{"compound": "AsB2Sb", "space_group": "P-4m2, #115", "method": "PET-MAD-S 1.6 (machine-learned potential)", "energy of mixing from BAs and BSb in the F-43m structure [meV/atom]": 54.81}
{"compound": "AsB4Sb3", "space_group": "P-43m, #215", "method": "PET-MAD-S 1.6 (machine-learned potential)", "energy of mixing from BAs and BSb in the F-43m structure [meV/atom]": 36.16}